DFT results

- TaCo (P-6m2): rSCAN magnetic moment per atom 0.64 μ_B/atom
- yttrium scandium aluminum nitride YSc₃AlN₅ (Cm), +1% biaxial strain in the (010) plane: SCAN theoretical min. direct gap 1.418 eV
- zirconium chromium nitride Zr₄Cr₃N₇ (C2/m): MACE-MPA-0 (machine-learned potential) (remark: without LO-TO splitting) highest Γ-point phonon frequency 513 cm⁻¹
- AlInMnNi (P4/mmm), +1% biaxial strain in the (001) plane: PBE ε⊥ (normal to the (001) plane) -1.222 %